## monoclinic C6H8I4N4Pb (C2/c, monoclinic)
DFT-HSE06 results
calculated E_gap: 2.29 eV

## orthorhombic Ce4C2Br5 (Immm, orthorhombic)
DFT-HSE06 results
calculated E_gap: 0.00 eV

## trigonal EuPdSbO6 (P-31c, trigonal)
DFT-HSE06 results
calculated E_gap: 2.84 eV

## WCrAl2 (F-43m)
DFT-r2SCAN results
calculated E_gap: 0.00 eV